DFT results

crystal	space group	theory	formation energy from the elements [eV per atom]
thallium neptunium vanadium chloride (TlNpVCl6)	P-31c, no. 163	r2SCAN+U	-1.85